DFT results

When CF$_3$/α-quartz SiO$_2$(0001), geminal silanol density 9.7 nm⁻² (associative (non-dissociative) adsorption at 0.70 nm⁻²) is calculated with HSE06-D3//r2SCAN+rVV10 (remark: the same calculation in r2SCAN+rVV10 missed its lab check), the adsorbate binding energy E$_b$ (more negative = stronger binding) is -0.14 eV.
When tBuOH adsorbed on bare α-Al2O3(0001) (associative (non-dissociative) adsorption at 0.73 nm⁻²) is calculated with r2SCAN+rVV10, the adsorbate binding energy E$_b$ (more negative = stronger binding) is -1.88 eV.
We ran rev-vdW-DF2//r2SCAN+rVV10 on aniline adsorbed on Si(111), with one CH3 on each top Si atom (coverage 0.87 per nm², intact) (remark: not checked against measurements) and found that its adsorbate binding energy E$_b$ (more negative = stronger binding) is -0.39 eV.
When O$_2$ adsorbed at the bare (001) face of monoclinic HfO$_2$ (associative (non-dissociative) adsorption at 0.95 nm⁻²) is calculated with HSE06-D3//r2SCAN+rVV10 (remark: not checked against measurements; the surface is metastable, as it has a lower form), the adsorbate binding energy E$_b$ (more negative = stronger binding) is -0.19 eV.